| Compound | Symmetry | Method | 4d-projected electron count per Cd site in the occupied bands | Centroid of the occupied Cd 4d PDOS (E_VBM = 0) [eV] | 3d-projected electron count per Zn site in the occupied bands | Centroid of the occupied Zn 3d PDOS (E_VBM = 0) [eV] | 4p-projected electron count per Se site in the occupied bands | Centroid of the occupied Se 4p PDOS (E_VBM = 0) [eV] |
|---|---|---|---|---|---|---|---|---|
| CdZnSeS | R3m | DFT-r2SCAN | 10 | -8.08 | 10 | -6.67 | 5.2 | -2.21 |